Calculations on Si2GeO6 in C222 (+2% biaxial strain in the (001) plane) with PBE+D3(BJ) (remark: doubtful) yield a hole effective mass (harmonic mean over directions) of 2.654 m0.